First-principles data

At the LAK on r²SCAN geometries level, an O atom (neighbours In at 2.22 Å (which has 4 O), In at 2.23 Å (5 O), In at 2.28 Å (5 O), In at 2.48 Å (6 O); 2.76 Å from the defect) at an O vacancy holding one H (charge 0; as H on metal; the missing O was bonded to 4 In; nearest metals In at 1.9 Å, In at 2.3 Å, Zn at 2.6 Å, In at 2.8 Å and In at 2.9 Å) in amorphous 10:1:1 indium-gallium-zinc oxide (remark: not checked against measurements; a learned potential made the glass; it may ionize in a larger cell; this form is never the stable one in HSE06) shows an isotropic ¹⁷O hyperfine coupling of -54.9 MHz, a principal ¹⁷O hyperfine value (smallest in size) of -40.5 MHz, a principal ¹⁷O hyperfine value (middle in size) of -40.5 MHz and a principal ¹⁷O hyperfine value (largest in size) of -83.7 MHz.